{"compound": "amorphous SiO2 with 2.1 OSiMe3 and 2.1 OH per nm²", "system": "surface Si atom (bonded to 4 O; 3.9 Å below the surface's top heavy atom)", "method": "PBEsol ΔSCF on r2SCAN+rVV10 geometries", "remark": "its lab check passed, but had no case like this; one small patch, and a learned potential made the glass; the surface is metastable, as it has a lower form", "core-level Si 2p3/2 binding energy (from the vacuum level, calibrated to one measured line) [eV]": 107.39, "core-level Si 2p3/2 binding-energy shift (relative to the substrate's own line) [eV]": -0.74}
{"compound": "a-InGaZnO4 (cooling rate 270 K/ps)", "system": "In atom (bonded to 5 O; to 6 O without the defect; 2.70 Å from the defect) at interstitial H (charge +1; as a hydroxyl; nearest metals Zn at 2.4 Å, Zn at 2.5 Å, Zn at 2.6 Å, Ga at 2.6 Å and In at 2.6 Å)", "method": "LAK on r2SCAN geometries", "remark": "such values missed their lab check, which had only other elements; a learned potential made the glass", "quadrupole coupling C_Q of ¹¹⁵In [MHz]": -208}